Calculated properties

r2SCAN + Boltzmann transport with electron-phonon scattering gives Ni2HfGa (Fm-3m) (remark: this method missed its lab check on Hall coefficients for a constant mean free path) an ordinary Hall effect (OHE) coefficient at 295 K (weak field, negative for electrons) of -0.825 ×10⁻¹⁰ m³/C and a Hall mobility limited by electron-phonon scattering at T = 295 K of 1.2 cm2/V·s. LAK + Boltzmann transport with a constant relaxation time predicts that B27-titanium monoboride (r2SCAN-relaxed structure, b < c < a) (remark: the same calculation in r2SCAN missed its lab check on Hall coefficients for a constant mean free path; so anisotropic that a polycrystal's value can lie far from the mean) has an ordinary low-field Hall coefficient R_H for B ∥ a at 295 K (negative for electrons) of 0.439 ×10⁻¹⁰ m³/C, a weak-field ordinary Hall coefficient at 295 K with the magnetic field along the b axis of 2.26 ×10⁻¹⁰ m³/C, a 295 K low-field ordinary Hall coefficient (B along c, electrons negative, holes positive) of 0.672 ×10⁻¹⁰ m³/C and an ordinary Hall coefficient R_0 in the weak-field limit at 295 K, averaged over directions (negative for electron-like carriers) of 1.12 ×10⁻¹⁰ m³/C. HSE06 + Boltzmann transport with a constant mean free path gives CuBaP (P6₃/mmc) (crystal structure from r2SCAN) (remark: the same calculation in r2SCAN missed its lab check; its Fermi surface is small, so slight doping could change this greatly; the mean Hall coefficient's sign depends on the scattering that is assumed; so anisotropic that a polycrystal's value can lie far from the mean) an ordinary low-field Hall coefficient R_H for B ∥ a at 295 K (negative for electrons) of -739 ×10⁻¹⁰ m³/C, a 295 K low-field ordinary Hall coefficient (B along c, electrons negative, holes positive) of 1050 ×10⁻¹⁰ m³/C and an ordinary Hall coefficient R_0 in the weak-field limit at 295 K, averaged over directions (negative for electron-like carriers) of -142 ×10⁻¹⁰ m³/C. LAK + Boltzmann transport with a constant mean free path predicts that In₃Co (P4₂/mnm) (crystal structure from r2SCAN) (remark: the same calculation in r2SCAN missed its lab check; the mean Hall coefficient's sign depends on the scattering that is assumed) has an ordinary low-field Hall coefficient R_H for B ∥ a at 295 K (negative for electrons) of 7.27 ×10⁻¹⁰ m³/C, a 295 K low-field ordinary Hall coefficient (B along c, electrons negative, holes positive) of -8.44 ×10⁻¹⁰ m³/C and an ordinary Hall coefficient R_0 in the weak-field limit at 295 K, averaged over directions (negative for electron-like carriers) of 2.03 ×10⁻¹⁰ m³/C. r2SCAN+SOC + Boltzmann transport with a constant mean free path predicts that Al₃AuLa (I4mm) (crystal structure from r2SCAN) (remark: the same calculation in r2SCAN missed its lab check) has an ordinary low-field Hall coefficient R_H for B ∥ a at 295 K (negative for electrons) of 3.33 ×10⁻¹⁰ m³/C, a 295 K low-field ordinary Hall coefficient (B along c, electrons negative, holes positive) of 3.08 ×10⁻¹⁰ m³/C and an ordinary Hall coefficient R_0 in the weak-field limit at 295 K, averaged over directions (negative for electron-like carriers) of 3.25 ×10⁻¹⁰ m³/C. r2SCAN + Boltzmann transport with a constant mean free path gives Sn₃Ti₂ (Cmce) (r2SCAN-optimized geometry with lattice parameters a < c < b) (remark: this method missed its lab check; the mean Hall coefficient's sign depends on the scattering that is assumed; the bands' parts of the mean Hall coefficient nearly cancel, so unequal scattering could change even its sign; so anisotropic that a polycrystal's value can lie far from the mean) an ordinary low-field Hall coefficient R_H for B ∥ a at 295 K (negative for electrons) of 10.3 ×10⁻¹⁰ m³/C, a weak-field ordinary Hall coefficient at 295 K with the magnetic field along the b axis of 4.96 ×10⁻¹⁰ m³/C, a 295 K low-field ordinary Hall coefficient (B along c, electrons negative, holes positive) of -3.68 ×10⁻¹⁰ m³/C and an ordinary Hall coefficient R_0 in the weak-field limit at 295 K, averaged over directions (negative for electron-like carriers) of 3.86 ×10⁻¹⁰ m³/C. r2SCAN + Boltzmann transport with electron-phonon scattering predicts that half-Heusler CuMgSb (remark: this method missed its lab check on Hall coefficients for a constant mean free path) has an ordinary Hall effect (OHE) coefficient at 295 K (weak field, negative for electrons) of 19.1 ×10⁻¹⁰ m³/C and a Hall mobility limited by electron-phonon scattering at T = 295 K of 74 cm2/V·s. HSE06 + Boltzmann transport with a constant relaxation time gives Pt2Te3 (R-3m) (r2SCAN structure) (remark: the same calculation in r2SCAN missed its lab check on Hall coefficients for a constant mean free path; without dispersion, so weakly bound layers or chains may lie too far apart; so anisotropic that a polycrystal's value can lie far from the mean) an ordinary low-field Hall coefficient R_H for B ∥ a at 295 K (negative for electrons) of 9.94 ×10⁻¹⁰ m³/C, a 295 K low-field ordinary Hall coefficient (B along c, electrons negative, holes positive) of 8.45 ×10⁻¹⁰ m³/C and an ordinary Hall coefficient R_0 in the weak-field limit at 295 K, averaged over directions (negative for electron-like carriers) of 9.44 ×10⁻¹⁰ m³/C.